First-principles data

Formula & Case & Theory & Remark & Theoretical host bandgap before doping [eV] \\
\hline
hexagonal 2H-MoSe$_2$ (P63/mmc) with Mo sites 2% occupied by Nb (3.2×10²⁰ dopants/cm³) & neutral dopants periodically arranged in the layered bulk, cell fixed to the undoped r2SCAN+rVV10 one, spin-orbit interaction omitted & r2SCAN on r2SCAN+rVV10 geometries & not checked against measurements & 0.998 \\